Computed values

| formula | system | functional | remark | result |
|---|---|---|---|---|
| amorphous In-Ga-Zn oxide (In:Ga:Zn = 2:3:1) | O atom (bonded to 2 In and 1 Ga; 3.55 Å from the defect) at interstitial H (charge -1; as H on metal; nearest metals Ga at 1.6 Å, In at 2.0 Å, Zn at 3.0 Å, Ga at 3.1 Å and In at 3.5 Å) | r2SCAN | such values missed their lab check; a learned potential made the glass; usually not the lowest form at this charge; includes a lasting rearrangement of the glass | quadrupole coupling C_Q of ¹⁷O 5.19 MHz; field-gradient asymmetry η 0.26 |
| bare W(110) | F atom (bonded to C, and to W of the surface; one of 3 alike) of intact adsorbed hexafluorobutadiene, coverage 0.88 per nm² | PBEsol ΔSCF on r2SCAN+rVV10 geometries | its lab check passed, but had no case like this; at best metastable, as a reacted form is lower | core-level F 1s binding energy (from the Fermi level, calibrated to one measured line) 685.58 eV |
| fcc Cu Σ11 (113)[1-10] symmetric tilt grain boundary containing Nb solute | one solute atom per 0.85 nm² | PBEsol | only its sign in r2SCAN was checked against measurements | Rice-Wang change in the work of separation per solute atom (negative if embrittling) (solute at its most stable site on either fracture surface) 0.03 eV |
| OH-terminated α-cristobalite SiO2(101) with 4.9 OH nm⁻² as single silanols | reaction O-Si(SiCl3)Cl2* + H2O + NH3 → O-Si(SiCl3)Cl(OH)* + NH3·HCl (co-reactant's ligand exchange; following O-H* + Si2Cl6 → O-Si(SiCl3)Cl2* + HCl; the grafted Si is bonded to one O of the surface; SiCl3 = trichlorosilyl), 1.63 nm² cell | transition-state theory on rev-vdW-DF2//r2SCAN+rVV10 | r2SCAN+rVV10 missed its lab check on barriers; the products lie above the transition state | log10 of the rate constant of crossing the barrier in s⁻¹ (from the adsorbed state, 100 °C) 9.8; log10 of the rate constant of crossing the barrier in s⁻¹ (from the adsorbed state, 200 °C) 10.3; log10 of the rate constant of crossing the barrier in s⁻¹ (from the adsorbed state, 300 °C) 10.7; log10 of the rate constant of crossing the barrier in s⁻¹ (from the adsorbed state, 400 °C) 10.9 |
| reaction Al(CH3)2Cl* → Al(CH3)Cl* + CH3* on Al-terminated Al3Ti(110) precovered with 3.6 N(CH3)2 per nm² | 1.4 nm² cell | harmonic transition-state theory on RPBE//rev-vdW-DF2 | an adsorbed state may be short-lived; the layer rearranges into a higher form than its reference, and a lower one may exist; no saddle, as the path falls straight to the products; may be too fast, as any rise to the separated fragments isn't counted; the reactant is unbound in this method, so this means little | log10 of the forward rate constant in s⁻¹ (200 °C) -0.5; log10 of the forward rate constant in s⁻¹ (300 °C) 1.4; log10 of the forward rate constant in s⁻¹ (400 °C) 2.7 |
| isolated Ti adatom on Ir(100) | - | transition-state theory on PBEsol with r2SCAN+rVV10's prefactor | the same calculation in r2SCAN+rVV10 missed its lab check on barriers | rate per path of hopping in the easiest direction (25 °C) 3.1e-05 s⁻¹; rate per path of hopping in the easiest direction (100 °C) 0.082 s⁻¹; rate per path of hopping in the easiest direction (250 °C) 650 s⁻¹; rate per path of hopping in the easiest direction (400 °C) 95000 s⁻¹ |
| 1:1 complex formation in water (B(C2H4NO2)(OH)2 + C2H5NO2 ⇄ B(C2H4NO2)(C2H5NO2)(OH)2) | ligand, in any protonation state: glycinate | ωB97M-V/SMD//B3LYP-D4 with 12 explicit outer waters plus a DLPNO-CCSD(T) correction found without them | not checked against measurements, and ωB97M-V/SMD's mean absolute error on binding constants is 2.5 log units | log10 of the equilibrium constant at 25 °C -2.2 |
| bare Mo(110) | band of the umbrella of CH3 bonded to C (mixed with the antisymmetric deformation of CH3 bonded to C; the lower in wavenumber of 2 such; 2 modes per cell) at the reacting site after the step ZnEt2 → ZnEt* + Et*, 1.1 nm² cell | r2SCAN+rVV10 | not checked against measurements; the product may have lower forms | infrared intensity (per cell, field normal to the surface) 5.5 km/mol |